DFT results

Within r2SCAN with semicore states, an O atom (bonded to 3 In and 1 Ga at 1.84 to 2.31 Å) in amorphous InGaZnO4 (cooled at 3 K/ps) (defect-free, quenched sample 8) (remark: such values missed their lab check; a learned potential made the glass) is found to have a ¹⁷O NMR quadrupolar coupling parameter C_Q of 2.29 MHz.